Calculated properties

According to LAK on r2SCAN geometries, a Zn atom (bonded to 5 O at 1.98 to 2.22 Å) in a-InGaZnO4 (low density, 4.75 g/cc) (defect-free, quenched sample 6) (remark: such values missed their lab check; a learned potential made the glass) has a ⁶⁷Zn C_Q of 17.7 MHz.